Formula  Space group  Case  Functional  Remark  Result
CsAlBr₄  #62  p-type transport  HSE06 + SOC  -  Seebeck coefficient at 600 K (doping 1e+18 per cm³) 740 μV/K; Seebeck coefficient at 600 K (doping 1e+19 per cm³) 541 μV/K; Seebeck coefficient at 600 K (doping 1e+20 per cm³) 344 μV/K; Seebeck coefficient at 600 K (doping 1e+21 per cm³) 154 μV/K
Rb2LiPO4  Cmc21  electrons  r2SCAN + SOC  -  Seebeck coefficient at 300 K (doping 1e+18 per cm³) -395 μV/K; Seebeck coefficient at 300 K (doping 1e+19 per cm³) -205 μV/K; Seebeck coefficient at 300 K (doping 1e+20 per cm³) -64 μV/K
Cd4TeSe3  R3m  at 300 K  r2SCAN+rVV10  -  lattice thermal conductivity (a) 3.5 W/(m K); lattice thermal conductivity (b) 3.5 W/(m K); lattice thermal conductivity (c) 3.2 W/(m K)
Y₂CS  #166  -  r²SCAN  -  rms displacement along one axis at 298 K (Y) 0.066 Å; rms displacement along one axis at 298 K (C) 0.078 Å; rms displacement along one axis at 298 K (S) 0.071 Å
CuCdGaS₃  #8  -  r2SCAN + SOC  The undoped crystal's own electrons and holes change the coefficient by 10 μV/K or more up to 10¹⁸ per cm³ at 600 K and up to 10¹⁹ at 900 K, and the second set's often at heavier doping and lower temperature too. Those values, of which some even have their sign reversed, hang on the gap, and on giving electrons and holes the same relaxation time. r2SCAN usually makes a gap too narrow. HSE06 gives these bands a gap of 1.42 eV  undoped Seebeck coefficient (best conducting, 600 K) -108 μV/K; undoped Seebeck coefficient (best conducting, 900 K) -69 μV/K; undoped Seebeck coefficient (second, 600 K) -407 μV/K; undoped Seebeck coefficient (second, 900 K) -291 μV/K; undoped Seebeck coefficient (third, 600 K) -492 μV/K; undoped Seebeck coefficient (third, 900 K) -345 μV/K
Al2SnTe  I-42d  -  r2SCAN+rVV10  -  highest phonon frequency 352 cm-1; highest longitudinal phonon frequency at gamma 351 cm-1; mean phonon frequency 183 cm-1; Debye temperature of the mean phonon frequency 351 K; widest phonon gap 79 cm-1; zero point energy 34.1 meV/atom
HoH3  P-3c1  -  r²SCAN  has imaginary modes; without LO-TO splitting  highest zone-center phonon frequency 1416 cm⁻¹
Bi₂WO₆  #136  p-type transport  HSE06 + SOC  -  Seebeck coefficient at 300 K (doping 1e+18 per cm³) 454 μV/K; Seebeck coefficient at 300 K (doping 1e+19 per cm³) 261 μV/K; Seebeck coefficient at 300 K (doping 1e+20 per cm³) 103 μV/K; Seebeck coefficient at 300 K (doping 1e+21 per cm³) 60 μV/K